DFT results

Crystal	System	Method	Remark	Average cation Bader charge in cation layer 1 from the surface (averaged over both surfaces) [e]	Average cation Bader charge in cation layer 2 from the surface (averaged over both surfaces) [e]	Average cation Bader charge in cation layer 3 from the surface (averaged over both surfaces) [e]	Average cation Bader charge in cation layer 4 from the surface (averaged over both surfaces) [e]	Average cation Bader charge in cation layer 5 from the surface (averaged over both surfaces) [e]	Average cation Bader charge in cation layer 6 from the surface (averaged over both surfaces) [e]
unsupported (110) nanosheet comprising 12 cationic layers of orthorhombic Pca21-HfO2	polar along c, both faces bare	r²SCAN+rVV10	not checked against measurements	2.57	2.65	2.66	2.66	2.66	2.66